Q: What does r²SCAN+rVV10 give for a-SiB1.5 (ρ = 2.282 g/cm³) (remark: a learned potential made the glass)?
A: The vibrational specific heat (harmonic, T = 500 K) is 1.17 kJ/(kg K) and the vibrational specific heat (harmonic, T = 600 K) is 1.23 kJ/(kg K).

Q: What does r²SCAN+rVV10 give for a-Hf26.9Y5.5Si4O50.9N12.7 (remark: a learned potential made the glass; this method failed its lab check; its conductivities tend to be low)?
A: The harmonic Allen-Feldman heat conductivity at room temperature is 0.767 W/(m K) and the thermal diffusivity κ/(ρc) at room temperature is 0.317 mm²/s.

Q: What does r²SCAN+rVV10 give for amorphous Zn58In18W13Zr11 oxide (remark: a learned potential made the glass)?
A: The volumetric mass density is 6.264 g/cm3, the elastic modulus (E) is 97.751 GPa, the cation coordination number (mean) is 4.931, the bond length (mean) is 2.028 Å and the energy of formation is -2.034 eV/atom.

Task: estimate the r2SCAN result for a-Si19.7Ta11.2Al2O60.4N6.7 (remark: a learned potential made the glass).
Answer: calculated band gap (tail states included) 2.937 eV

Q: What does r²SCAN+rVV10 give for amorphous Si46Mg22Al17Zr15 oxide (remark: a learned potential made the glass)?
A: The average Born effective charge of Al is 2.74 e, the average Born effective charge of Mg is 2.09 e, the average Born effective charge of O is -1.83 e, the average Born effective charge of Si is 3.23 e and the average Born effective charge of Zr is 4.54 e.

Task: estimate the r²SCAN+rVV10 result for a-Ta-Zr-Ge-O (cation ratio Ta:Zr:Ge = 40:40:20) (remark: a learned potential made the glass; this method failed its lab check; its conductivities tend to be low).
Answer: harmonic Allen-Feldman heat conductivity at room temperature 0.786 W/(m K) and thermal diffusivity κ/(ρc) at room temperature 0.338 mm²/s

Task: estimate the r2SCAN result for amorphous Si71Na19Al10 oxide (remark: a learned potential made the glass).
Answer: low-frequency dielectric constant 4.862

Task: estimate the r²SCAN+rVV10 result for amorphous Sr-doped ZrO2 (19 cation % Sr) (remark: a learned potential made the glass; this method failed its lab check; its conductivities tend to be low).
Answer: 600 K thermal conductivity by the Allen-Feldman (AF) method 1.03 W/(m K)